| crystal | space group | experimental value | functional | formation energy per atom [eV/atom] |
|---|---|---|---|---|
| HfRaO3 | Pm-3m | - | r2SCAN | -3.57 |
| Li2CaSiTe4 | I-42m | - | r²SCAN+rVV10 | -0.92 |
| Mn2Ni8Ga4AlSi | R-3m | - | r2SCAN | -0.41 |
| Pt3Mg4H5 | I4mm | - | r2SCAN | -0.55 |
| CuLu2O4 | I4/mmm | - | r²SCAN+U | -2.97 |
| SnZn2GeP4 | I-4 | - | r²SCAN+rVV10 | -0.27 |
| NiSb2 | Pnnm | formation enthalpy = -74.1 kJ/mol (ε) | r2SCAN | -0.19 |
| K8Hf4O2F22 | P-1 | - | r²SCAN+rVV10 | -3.59 |
| MoCuBa2O6 | I4/mmm | - | r²SCAN+U | -2.37 |
| Sc3Tb4Se7 | R-3m | - | r2SCAN | -1.93 |
| NaN5 | C2/c | - | r²SCAN+rVV10 | 0.01 |
| MoTi4N4 | I4/m | - | r2SCAN | -1.63 |
| Mn2Ni3Mg8O13 | P1 | - | r²SCAN+U | -2.45 |
| DyTlI3Br | Pc | - | r²SCAN+rVV10 | -1.38 |
| MoHf3C4 | Cmmm | - | r2SCAN | -0.79 |
| PbPa2C | P63/mmc | - | r2SCAN | -0.39 |